Formula & Symmetry & Theory & Cohesive energy E$_{coh}$ from ACFDT-RPA [eV per atom] \\
\hline
Rh$_{5}$Ti$_{3}$ & #55 & the RPA on formation and cohesion (on r²SCAN's orbitals) & 6.03 \\